Simulation summary

formula & case & theory & remark & transition level above valence band of amorphous Si3N4 (+1/0) [eV] \\
\hline
N_O point defect near the interface of SiO$_{2}$ on Si$_{3}$N$_{4}$ & 5.2 Å into the amorphous SiO2 from interface 2, at a site bonded to 2 Si & HISS & one site in one model; one charge is only metastable; the same calculation in HSE06 missed its lab check & -0.93 \\